DFT results

bare (-111) surface of monoclinic HfO$_2$, surface Hf atom (bonded to 6 O, and to I of the adsorbate; 1.4 Å below the adsorbate-free surface's top heavy atom; one of 4 alike) beside intact adsorbed HfI4, coverage 0.76 per nm² by r2SCAN on r2SCAN+rVV10 geometries → ground-state q$_{Bader}$(Hf) 2.58 e, Bader charge of Hf with the core hole (hole charge included) 2.67 e, highest minus lowest initial-state Hf 4f7/2 core-level shift (CLS) among like atoms 0.35 eV